Computed values

OH-terminated m-HfO$_2$(-111) (terminal OH: 2.3 nm⁻², bridging OH: 2.3 nm⁻²), surface Hf atom (bonded to 6 O, and to O of the adsorbate; 1.9 Å below the adsorbate-free surface's top heavy atom) beside intact adsorbed N2O, adsorbate coverage of 0.76 per nm²
functional: r²SCAN on r²SCAN+rVV10 geometries
Bader charge on Hf in the ground state: 2.64 e
QTAIM charge of Hf in the presence of the core hole, including the hole's charge: 2.78 e